FeRuTe2Se2 (P2/m) (+0.5% biaxial strain in the (100) plane) was studied in r²SCAN (remark: doubtful), where its total energy per atom referenced to zero strain equals 0.667 meV/atom and its average in-plane stress (tensile positive) equals 1.150 GPa.